Computed values

C5NTa6 in Amm2 | PBEsol | calculated band gap 0.00 eV
Co4CuNi2Pt3 in Cm | HSE06 | density of states within about 0.4 eV of the Fermi level 0.270 states/eV per atom | spin polarisation near the Fermi level -16.62 % | largest spin moment on one atom 2.256 μB
CaScPt2Al in I-4m2, (100) surface, 12.5 Å film | HSE06 | work function 3.42 eV
Nb10Ti in C2/m, (001) face, 18.5 Å slab | r²SCAN | mean distance to the nearest neighbour 2.748 Å | distance between the film's outermost nuclei 17.56 Å | shortest distance between two atoms 2.596 Å